## La3Zr in I4/mmm
r2SCAN meta-GGA results
La 5d electron count per atom (filled states): 2.5
barycentre of the filled part of the La 5d band referenced to the Fermi energy: -1.04 eV
La 4f electron count per atom (filled states): 0.1
barycentre of the filled part of the La 4f band referenced to the Fermi energy: -0.61 eV
Zr 4d electron count per atom (filled states): 2.8
barycentre of the filled part of the Zr 4d band referenced to the Fermi energy: -0.84 eV

## PaTi2O6 in P-31m
r2SCAN meta-GGA results
O 2p electron count per atom (filled states): 4.8
normalized first moment of the occupied O 2p projected density of states about the VBM: -5.18 eV

## GdRuO4 in P-1
r2SCAN meta-GGA results
O 2p electron count per atom (filled states): 4.8
normalized first moment of the occupied O 2p projected density of states about the VBM: -3.13 eV

## SbAt₃Cl₈ in #2
r²SCAN+rVV10 results
Sb 5s electron count per atom (filled states): 1.3
normalized first moment of the occupied Sb 5s projected density of states about the VBM: -11.43 eV
Sb 5p electron count per atom (filled states): 2.2
At 6p electron count per atom (filled states): 4.5
normalized first moment of the occupied At 6p projected density of states about the VBM: -2.10 eV
Cl 3p electron count per atom (filled states): 5.4

## PuIn₂RbI₆ in #146
r²SCAN+U results
Pu 5f electron count per atom (filled states): 5.3
normalized first moment of the occupied Pu 5f projected density of states about the VBM: -1.52 eV
I 5p electron count per atom (filled states): 5.3
normalized first moment of the occupied I 5p projected density of states about the VBM: -2.11 eV

## Ru₆UP₄ in #187
r2SCAN meta-GGA results
U 6d electron count per atom (filled states): 2.8
barycentre of the filled part of the U 6d band referenced to the Fermi energy: -3.74 eV
U 5f electron count per atom (filled states): 2.9
barycentre of the filled part of the U 5f band referenced to the Fermi energy: -0.93 eV
Ru 4d electron count per atom (filled states): 7.3
barycentre of the filled part of the Ru 4d band referenced to the Fermi energy: -2.93 eV

## Zr6PtSi2 in P-62m
r2SCAN meta-GGA results
Zr 4d electron count per atom (filled states): 3.1
barycentre of the filled part of the Zr 4d band referenced to the Fermi energy: -1.64 eV
Pt 5d electron count per atom (filled states): 8.7
barycentre of the filled part of the Pt 5d band referenced to the Fermi energy: -4.41 eV
Si 3p electron count per atom (filled states): 3.1
barycentre of the filled part of the Si 3p band referenced to the Fermi energy: -2.52 eV

## NbRb₅O₄F₂ in #38
r2SCAN meta-GGA results
Rb 4p electron count per atom (filled states): 6.0
normalized first moment of the occupied Rb 4p projected density of states about the VBM: -9.02 eV
Nb 4d electron count per atom (filled states): 2.8
normalized first moment of the occupied Nb 4d projected density of states about the VBM: -2.08 eV
O 2p electron count per atom (filled states): 5.0
normalized first moment of the occupied O 2p projected density of states about the VBM: -0.96 eV

## SnCrGeO₆ in #102
r²SCAN+U results
Ge 4s electron count per atom (filled states): 0.6
normalized first moment of the occupied Ge 4s projected density of states about the VBM: -8.23 eV
Ge 4p electron count per atom (filled states): 0.9
normalized first moment of the occupied Ge 4p projected density of states about the VBM: -5.17 eV
O 2p electron count per atom (filled states): 5.0
normalized first moment of the occupied O 2p projected density of states about the VBM: -3.20 eV

## Sn₃La₅N in #193
r2SCAN meta-GGA results
La 5d electron count per atom (filled states): 1.9
barycentre of the filled part of the La 5d band referenced to the Fermi energy: -1.68 eV
La 4f electron count per atom (filled states): 0.2
barycentre of the filled part of the La 4f band referenced to the Fermi energy: -1.22 eV
Sn 5s electron count per atom (filled states): 1.4
barycentre of the filled part of the Sn 5s band referenced to the Fermi energy: -6.64 eV

## ZnSr₂SbO₆ in #148
r2SCAN meta-GGA results
Zn 3d electron count per atom (filled states): 9.9
barycentre of the filled part of the Zn 3d band referenced to the Fermi energy: -4.50 eV
Sb 5s electron count per atom (filled states): 0.6
barycentre of the filled part of the Sb 5s band referenced to the Fermi energy: -7.71 eV
Sb 5p electron count per atom (filled states): 1.0
barycentre of the filled part of the Sb 5p band referenced to the Fermi energy: -4.26 eV

## SnPt₂MgSr in #119
r2SCAN meta-GGA results
Pt 5d electron count per atom (filled states): 9.3
barycentre of the filled part of the Pt 5d band referenced to the Fermi energy: -3.32 eV
Sn 5s electron count per atom (filled states): 1.6
barycentre of the filled part of the Sn 5s band referenced to the Fermi energy: -7.83 eV
Sn 5p electron count per atom (filled states): 3.2
barycentre of the filled part of the Sn 5p band referenced to the Fermi energy: -3.49 eV

## Mn2InGaO6 in R3
r²SCAN+U results
Mn 3d electron count per atom (filled states): 4.9
normalized first moment of the occupied Mn 3d projected density of states about the VBM: -3.87 eV
In 5s electron count per atom (filled states): 0.6
normalized first moment of the occupied In 5s projected density of states about the VBM: -6.38 eV
In 5p electron count per atom (filled states): 0.7
normalized first moment of the occupied In 5p projected density of states about the VBM: -4.84 eV

## La4AgN2 in Cmcm
r2SCAN meta-GGA results
N 2p electron count per atom (filled states): 3.9
barycentre of the filled part of the N 2p band referenced to the Fermi energy: -2.82 eV

## Zn₃SrSb₃ in #176
r²SCAN+rVV10 results
Zn 3d electron count per atom (filled states): 10
barycentre of the filled part of the Zn 3d band referenced to the Fermi energy: -7.30 eV
Sb 5s electron count per atom (filled states): 1.8
barycentre of the filled part of the Sb 5s band referenced to the Fermi energy: -9.17 eV
Sb 5p electron count per atom (filled states): 4.4
barycentre of the filled part of the Sb 5p band referenced to the Fermi energy: -2.26 eV

## BiGd₃O₄Br₄ in #38
r²SCAN+rVV10 results
Gd 5d electron count per atom (filled states): 1.2
normalized first moment of the occupied Gd 5d projected density of states about the VBM: -2.61 eV
Gd 4f electron count per atom (filled states): 7.1
normalized first moment of the occupied Gd 4f projected density of states about the VBM: -2.98 eV
Bi 6s electron count per atom (filled states): 1.8
normalized first moment of the occupied Bi 6s projected density of states about the VBM: -8.05 eV